First-principles data

| Formula | Symmetry | System | Functional | Remark | Result |
|---|---|---|---|---|---|
| kesterite Cu2ZnSnSe4 | I-4 | +4.5% shear strain between [110] and [001] | DFT (r2SCAN) | - | avg. NN distance r_NN 2.435 angstrom; minimum distance from Cu to its nearest neighbors 2.405 angstrom; longest Cu–X distance (X = first-shell neighbor) 2.423 angstrom |
| Na5H4Cl | Immm, No. 71 | - | SevenNet-0 (machine-learned potential) | - | Hill shear modulus 10.64 GPa; Young's modulus (Voigt–Reuss–Hill average) 27.56 GPa; Poisson's ratio ν_H in the Hill approximation 0.294; polycrystalline P-wave velocity 4.859 km s⁻¹; transverse acoustic velocity v_T in polycrystalline form 2.623 km s⁻¹; Debye temperature derived from elastic moduli 341.9 K |
| Sc6In4AlGa | I4/mmm, No. 139 | - | PET-MAD-S 1.6 (machine-learned potential) | - | volume per atom 21.2 Å3/atom |
| FrAgCu2Se2 | C2/m | +2% biaxial strain in the (010) plane | DFT (r2SCAN) | - | calculated energy gap 1.79 eV |
| Ta3Nb2W | Cmmm, No. 65 | - | DFT (r2SCAN) | - | calculated energy gap 0.00 eV |
| ZrV3B4 | Pmm2 | - | optB86b-vdW | doubtful: it includes the strain energy of another functional's geometry | E_f -0.75 eV atom⁻¹ |
| ordered SrTe0.25Se0.75 | Pmmm, No. 47 | - | DFT (LDA) | doubtful: it includes the strain energy of another functional's geometry | E_f -2.00 eV atom⁻¹ |
| Co3NiRu4 | Im-3m, No. 229 | - | hybrid DFT (HSE06) | doubtful | E_f -0.02 eV atom⁻¹ |
| rock-salt indium(II) selenide | Fm-3m, No. 225 | - | DFT (PBEsol) | - | DOS within ~0.2 eV of E_F 0.482 states/eV per atom; mean Fermi velocity ⟨v_F⟩ 8.800 10⁵ m/s |
| Sc3Rh2Pt | P4/mmm, No. 123 | - | DFT (PBEsol) | - | bulk modulus 152 GPa |
| MgLiCuZn | F-43m, No. 216 | - | WC | - | DOS within ~0.2 eV of E_F 0.311 states/eV per atom; mean Fermi velocity ⟨v_F⟩ 10.81 10⁵ m/s |
| AgAlCl4 | I-4 | - | MS2 | - | calculated minimum direct energy gap 4.244 eV |
| ZrCl4 | I-42m | at 4 GPa | HSE06+D3 | without LO-TO splitting | highest Γ-point phonon frequency 424 cm⁻¹ |
| LaScN2 | R3m, No. 160 | - | DFT (PBEsol) | - | volume per atom 14.4 Å3/atom |
| ordered Cs0.75Rb0.25Br | Cmmm, No. 65 | - | DD-r2SCANH | - | calculated minimum direct energy gap 7.414 eV |
| SrRhGa | P4/nmm, No. 129 | +0.75% (001) biaxial strain | hybrid DFT (HSE06) | - | volume per atom 24.5 Å3/atom |